Ba2FeTiO6 (space group I4/mmm), (101) surface; DFT (r2SCAN); surface energy 1.10 J m-2
tetragonal NiSnGe2As4(111) surface (space group No. 121), no spin; r2SCAN+rVV10; surface energy 0.76 J m-2
trigonal Fe2Co(21-32) surface (space group No. 164); DFT (r2SCAN); surface energy 2.87 J m-2
trigonal MgZnSeS(11-20) surface (space group No. 156); DFT (r2SCAN); surface energy 0.51 J m-2
triclinic Fe2Cr4O15(001) surface (space group No. 1); r2SCAN+U+rVV10 (remark: perhaps lowered by a distortion); surface energy 0.37 J m-2
Sc2Fe2RuAl (space group Cmcm), (110) surface; DFT (r2SCAN); surface energy 1.98 J m-2
In7AlP8 (space group F-43m), (100) surface; r2SCAN+rVV10; surface energy 1.11 J m-2
tetragonal ScPt2(118) surface (space group No. 141); DFT (r2SCAN); surface energy 1.87 J m-2
PtCuBe2 (space group P4/mmm), (100) surface; DFT (r2SCAN); surface energy 1.67 J m-2
trigonal Mn2Fe7Si3(10-12) surface (space group No. 164); DFT (r2SCAN); surface energy 2.18 J m-2
orthorhombic TiB2O5(001) surface (space group No. 60); DFT (r2SCAN); surface energy 0.60 J m-2
ScFeRh2 (space group Fm-3m), (110) surface; DFT (r2SCAN); surface energy 1.75 J m-2
Ag2CuPSe4 (space group I-4), (101) surface; r2SCAN+rVV10; surface energy 0.37 J m-2
Lu3Ag2Zn2 (space group I4/mmm), (107) surface; DFT (r2SCAN); surface energy 1.31 J m-2
tetragonal Fe4Pd4B(103) surface (space group No. 139); DFT (r2SCAN) (remark: perhaps lowered by a distortion); surface energy 1.67 J m-2
monoclinic aluminum telluride (Al2Te3) (space group No. 9), (100) surface; r2SCAN+rVV10; surface energy 0.50 J m-2